PBEsol run on antipolar Pbca-HfO2 with 6.25% of the host cations replaced by lanthanum and 6.25% by niobium, relaxed lattice parameters and positions (zero stress), one Hf28La2Nb2O64 SQS, no configurational averaging (remark: not checked against measurements) finished: total energy difference with respect to the polar Pca2_1 polymorph = -14.2 meV per formula unit
r2SCAN+rVV10 run on Ge(110), with one H on each top Ge atom, etch step (*Ge)(*GeH)2GeH + H2(g) → (*Ge)(*GeH)GeH2 + *GeH2 (H2 breaking the Ge-Ge chain bond), 1.36 nm² cell finished: length of the new Ge-H bond in the product (shorter of two) = 1.53 Å, length of the new Ge-H bond in the product (longer of two) = 1.53 Å
r²SCAN run on antipolar orthorhombic (Pbca) HfO2 with Mo on 12.5% of the cation sites and compensating vacancies on 6.25% of the cation sites, stress-free, one quasi-random Hf26Mo4O64 cell (remark: not checked against measurements) finished: pseudocubic short-axis length = 4.964 Å, intermediate pseudocubic lattice parameter = 5.057 Å, longest pseudocubic axis = 5.215 Å
B2GP-PLYP-D3(BJ)//ωB97X-D3(BJ) run on dissociative ionization of gas-phase CHClBrI by electron impact to give CClBrI⁺ + H + 2e⁻ (remark: this method's mean absolute error is over its lab check's limit) finished: minimum energy thermochemically required for the reaction at 0 K = 11.50 eV
r²SCAN run on Ba2 Pd1 [Pnma, #62], r2SCAN cell and atomic positions, with c > a > b finished: average carrier speed at the Fermi level = 3.24 ×10⁵ m/s
scalar-relativistic r2SCAN run on an isolated pair of neutral Cr and Lu atoms, lowest electronic state found, positive if the Lu end is positive finished: μ at 0.3 Å separation = 0.75 D, μ at 0.35 Å separation = 3.09 D, μ at 0.4 Å separation = 2.60 D, μ at 0.45 Å separation = 0.68 D, μ at 0.5 Å separation = -1.08 D, μ at 0.6 Å separation = -2.59 D
r2SCAN ΔSCF on HSE06 geometries run on pseudomorphic Al0.25Ga0.75N on GaN(0001), N atom (bonded to 1 H at 1.00 Å, 1 Al at 1.91 Å and 2 Ga at 1.97 Å; bonded to the added H; 3.9 Å into the Al0.25Ga0.75N from the interface at the N face (000-1) of GaN) at interstitial H (charge +1; 4.9 Å into the Al0.25Ga0.75N from the interface at the N face (000-1) of GaN) in a stack (remark: atoms' shifts narrowly missed their lab check; one small model of the interface; the alloy is an ordered stand-in; includes this model's interface dipole) finished: N 1s core-level shift relative to the mean binding energy inside defect-free GaN = 1.25 eV
r²SCAN run on zinc-blende SiGe, Ga–Sb defect pair (Ga_{Si}–Sb_{Si}), chemically ordered alloy, most stable configuration at every charge state (remark: not checked against measurements) finished: relaxation volume in charge state 0 = 16.4 Å3, minimum dE_f/dε over defect orientations for biaxial tensile strain in the (001) plane, charge state 0 = -113 meV/%, largest (most positive or least negative) strain derivative of the formation energy among defect orientations, (001) biaxial tension, q = 0 = -109 meV/%, minimum ∂E_form/∂ε over orientations, uniaxial tension along [110] with lateral relaxation, charge state 0 = -55 meV/%, dE_f/dε for uniaxial stress ∥ [110] (ε > 0 in tension, q = 0, max. over orientations) = -52 meV/%
HSE06 run on Mg1 O1, vacancy on the Mg sublattice, lowest-energy configuration for each charge state (remark: not checked against measurements) finished: trap level E_t − E_v (1-/2-) = 1.05 eV, pressure coefficient of the (-1/-2) charge transition level with respect to the valence band edge = 11 meV/GPa, d[E_C − ε(-1/-2)]/dP = 53 meV/GPa
rev-vdW-DF2 run on fully strained (unrelaxed in-plane) epitaxial W layer on Ir(111) (remark: the same calculation in r2SCAN+rVV10 missed its lab check on wetting) finished: ΔE_f (ML 1) per atom vs. unstrained bulk metal, negative for wetting = 0.15 eV, differential formation energy per atom of monolayer 2 (reference: unstrained bulk metal) = 0.34 eV, differential formation energy per atom of monolayer 3 (reference: unstrained bulk metal) = 0.44 eV, excess surface energy of the monolayer-covered substrate over the bare substrate, bulk-metal reference = 0.37 J m-2, energy released per atom on forming the first monolayer from free gas-phase atoms (positive if exothermic) = 8.58 eV, energy per atom for the first ML to go subsurface, under the outermost substrate layer = -0.96 eV
B2GP-PLYP-D3(BJ)//ωB97X-D3(BJ) run on dissociation of an isolated Si2HCl5 molecule into SiCl3SiHCl and Cl⁻ upon capture of a free electron, parent molecule: pentachlorodisilane (remark: not checked against measurements) finished: minimum energy thermochemically required for the reaction at 0 K = 1.02 eV
r2SCAN on r2SCAN+rVV10 geometries run on bare CoSi2(111), ending in a Si-Co-Si trilayer, surface Co atom (bonded to 7 Si, and to 2 C of the adsorbate; 0.2 Å below the adsorbate-free surface's top heavy atom) beside intact adsorbed hexafluoroacetylacetone (enol), coverage 0.91 per nm² finished: ground-state partial charge on Co from Bader analysis = -0.63 e, final-state partial charge on Co from Bader analysis, including the charge of the core hole = -0.44 e
rev-vdW-DF2 run on Cu in place of one Sc atom 0.2 Å below the Al/Sc-terminated Al3Sc(111) surface finished: h_Cu above the clean-surface top atomic plane = -0.42 Å, off-site relaxation distance of copper = 0.53 Å, minimum Cu–Al interatomic distance = 2.56 Å, Bader charge of the copper atom = -1.00 e, maximum displacement of the host atoms = 0.13 Å
PBEsol + Landauer transport run on Al at the symmetric (10-12)[1-210] tilt GB in Ru (hcp), solute in place of Ru, solute density per area 2.92 nm⁻² (remark: the same calculation in r2SCAN missed its lab check on pure metals' clean boundaries; may not be converged) finished: RA_doped − RA_clean = 0.038 fΩ m², specific resistance (resistance × area) = 0.582 fΩ m², R̄ = 50.2 %, area-normalised Landauer conductance, G/A = 0.8616 ×10¹⁵ S/m²
PBEsol (partly with r2SCAN force constants) + T-matrix and Boltzmann transport run on β-Si3N4 [P63/m, #176], Si-site P, defects of charge +1, no scattering by free electrons or holes, mean over crystal directions (remark: the same calculation in r2SCAN missed its lab check on dopants that give free carriers; the defect's scattering is probably a little low; this method makes the pure crystal's conductivity far too high) finished: phononic thermal conductivity at 300 K with 1 × 10¹⁷ defects per cubic centimeter = 163 W/m·K, κ_lat(300 K) at a defect concentration of 1×10¹⁸ cm⁻³ = 163 W/m·K, k_L (300 K, defect conc. 1e19 cm⁻³) = 161 W/m·K, lattice thermal conductivity at 300 K for a defect concentration of 1 × 10²⁰ cm⁻³ = 150 W/m·K, κ_lat(300 K) at a defect concentration of 1×10²¹ cm⁻³ = 102 W/m·K
r2SCAN+rVV10 run on substrate-free film of 10 cation layers cut parallel to (11-20) from a wurtzite-type GaN crystal (P63mc), before adsorption (remark: not checked against measurements) finished: mean cation Bader charge Q_B in cation layer 1 from the surface, averaged over the upper and lower faces = 1.52 e, mean cation Bader charge Q_B in cation layer 2 from the surface, averaged over the upper and lower faces = 1.62 e, mean cation Bader charge Q_B in cation layer 3 from the surface, averaged over the upper and lower faces = 1.61 e, mean cation Bader charge Q_B in cation layer 4 from the surface, averaged over the upper and lower faces = 1.62 e, mean cation Bader charge Q_B in cation layer 5 from the surface, averaged over the upper and lower faces = 1.62 e
ωB97M-V/SMD//B3LYP-D4 with 12 explicit outer waters run on [Ba(OH)(H2O)6]⁺(aq), capped octahedral, singlet finished: total IAO charge on the outer water molecules = 0.16 e
ωB97X-D3(BJ) run on gaseous Zn(iBu)⁻, singlet, anion of: isobutylzinc finished: centre-to-ligand Zn–C distance = 2.187 Å
r2SCAN + T-matrix and Boltzmann transport run on β-Ga2O3 [C2/m, #12], Ga-site Fe, octahedral Ga site, charge +2, 3 unpaired electrons, no free-carrier scattering, 1e20 defects/cm³, averaged over directions (remark: this method missed its lab check on dopants that give free carriers; the defect's scattering is probably a little low; leaves out scattering by the defect's spin or reorientation; the change in the bonds probably reaches beyond the atoms calculated) finished: lattice thermal conductivity at 300 K with defect scattering from force-constant changes only = 16.4 W/m·K
r2SCAN on r2SCAN+rVV10 geometries run on a-SiO2 with OH:Si = 1:6 (Si36O75H6 cell), reaction Si-O + NH3 → Si-NH2 + H-O of one molecule with one Si-O bond, at one Si–O–Si linkage of 152°, 1.62 Å breaking bond selected for a low-energy final state, target Si bonded to 4 O, leaving O to 2 Si (remark: barely checked against measurements; the glass is a bond-switching model; probably about 0.2 eV too low, to judge by coupled cluster on molecules) finished: reaction barrier measured from the free molecule and the empty glass = 0.91 eV, E_act with respect to the molecule's most favorable state next to the bond = 1.50 eV
a collision-limit estimate on PBE0-D3(BJ) run on gas-phase reaction Cu(nacnac)(NMe3) → Cu(nacnac) + NMe3, nacnac: N,N'-dimethyl-2,4-pentanediiminato (remark: not checked against measurements) finished: common logarithm of an upper bound on the high-pressure-limit rate constant in s⁻¹ at 200 °C = 10.0, common logarithm of an upper bound on the high-pressure-limit rate constant in s⁻¹ at 300 °C = 11.5, common logarithm of an upper bound on the high-pressure-limit rate constant in s⁻¹ at 400 °C = 12.5
r2SCAN+rVV10 run on dicobalt hexacarbonyl tert-butylacetylene adsorbed on a free monolayer of MoS2, with one top S in 16 missing, adsorbed without dissociation, 0.72/nm² finished: deformation energy of the surface = 0.00 eV, E(adsorbate in adsorbed geometry) − E(relaxed free adsorbate) = 0.01 eV, interaction energy of the deformed adsorbate and surface = -0.90 eV, nonlocal vdW term of the adsorption energy = -0.73 eV
ωB97M-V//ωB97X-D3(BJ) run on reaction IF5(g) → IF4(g) + F(g) (remark: not checked against measurements) finished: bond strength (BDE, 0 K) = 3.75 eV
ωB97M-V//PBE0-D3(BJ) run on gas-phase reaction PH2(iPr) → PH2 + iPr finished: BDE_298 = 284.5 kJ mol⁻¹, Gibbs free energy of reaction at 298 K and 1 bar = 232 kJ mol⁻¹, Gibbs free energy of reaction at 500 K and 1 bar = 197 kJ mol⁻¹, Gibbs free energy of reaction at 700 K and 1 bar = 162 kJ mol⁻¹
PBEsol run on 4H-SiC, C-site Co, 4H, Co_C(k), q = -1, Co atom relaxed off-site, akin to an Co_i–vacancy complex (remark: from a small supercell, whose images affect the defect strongly) finished: interatomic distance between Co and the closest of the carbon atoms neighboring it or its unrelaxed position = 2.03 Å, Co–C stretching force constant for the nearest C among the neighbors of Co and of its initial site = 8.3 eV/Å², Co–C distance for the 2nd to 3rd nearest C atoms among the neighbors of Co and of its initial site = 2.06 Å, Co–C stretching force constant for the 2nd to 3rd nearest C atoms among the neighbors of Co and of its initial site = 6.4 eV/Å², distance r(Co–Si) to the 3 nearest Si atoms adjacent to Co or to its site before relaxation = 2.11 Å, Co–Si bond-stretching force constant k (3 closest Si among the neighbours of Co and of its original site) = 11.5 eV/Å²
HSE06 on r2SCAN geometries run on a-GaZnO (Ga:Zn = 1:2), Zn atom (bonded to 4 O; 3.92 Å from the defect) at interstitial H (charge +1; as a hydroxyl; nearest metals Ga at 2.4 Å, Zn at 2.5 Å, Zn at 2.6 Å, Ga at 2.8 Å and Zn at 3.1 Å) (remark: such values missed their lab check; a learned potential made the glass) finished: ⁶⁷Zn quadrupole coupling C_Q (eQV_zz/h) = 19.8 MHz
ωB97M-V//ωB97X-D3(BJ) run on CFCl⁺ formation from gaseous CF2Cl⁺ by neutral loss of F (remark: not checked against measurements) finished: E_diss at 0 K = 5.66 eV
r2SCAN+rVV10 on rescaled PBEsol geometries run on Mo [Im-3m, #229], (7 7 -2)-oriented surface, off-cut from (110), not reconstructed (remark: not checked against measurements) finished: E_surf = 3.57 J m-2
HISS run on alpha-quartz SiO2 [P3221], Al on Si's site, net spin 2 μB at charge +1 and 1 μB at charge 0 (remark: this method missed its lab check) finished: trap level E_t − E_v (1+/0) = 0.74 eV, trap depth E_c − E_t (1+/0) = 8.24 eV
ωB97M-V//ωB97X-D3(BJ) run on the gas-phase dissociation SnCl3Br⁻ → SnCl2Br + Cl⁻ (remark: not checked against measurements) finished: E_diss at 0 K = 2.45 eV
RPBE//r2SCAN+rVV10 run on fluorinated wurtzite ZnO(10-10), with 11.9 F per nm², reaction Zn(THF)* + THF(g) → Zn(THF)2* at a top Zn atom (originally bonded to 4 F and 1 O), 1.34 nm² cell (remark: not checked against measurements; the surface is metastable, as it has a lower form) finished: reaction energy ΔE for taking up the ligand = -0.05 eV
LDA run on anatase polymorph of TiO2 with 1 Ba and 2 Ta incorporated substitutionally at Ti sites for every 8 formula units, stress-free P2 structure, lowest-energy arrangement identified, parent anatase axes, a ≤ b (remark: not checked against measurements; includes local shifts around the defects) finished: average polar displacement of Ti along a = 0.018 Å, average Ti polar off-centering along b = 0.018 Å, mean polar displacement Δ_Ti along c = 0.000 Å, ionic polarization calculated from formal charges = 6.1 μC/cm²